{"formula": "tetragonal SiGe7", "sg": "P-4m2, tetragonal", "xc": "GFN1-xTB (tight binding)", "remark": "without LO-TO splitting", "top zone-centre optical mode [1/cm]": 313}
{"formula": "tetragonal Al2AgNaS4", "sg": "I-4, tetragonal", "case": "(001) biaxial strain, ε = +2%", "xc": "r2SCAN+D3(BJ)", "E_strained − E_unstrained [meV/atom]": 2.082, "average in-plane stress (tensile positive) [GPa]": 0.777}